Simulation summary

## rearranged amorphous Si$_3$N$_4$ with F and NH, one impact of a neutral 35 eV Ar atom, perpendicular incidence, impact site 0.1 Å from the centre of the largest hollow among the top atoms, path missing H (1.7 Å below the top) by 0.24 Å and N (2.5 Å below the top) by 0.37 Å, slab temperature 0 K
r2SCAN molecular dynamics results
remark: the slab is thin for this impact; one trajectory, not a mean; a learned potential made the glass
kinetic energy of the atoms that stay (at the run's end, after 287 fs): 5.37 eV
gain in potential energy (at the run's end, after 287 fs): 12.61 eV
energy carried off by the damping that stands for the surrounding solid (at the run's end, after 287 fs): 13.94 eV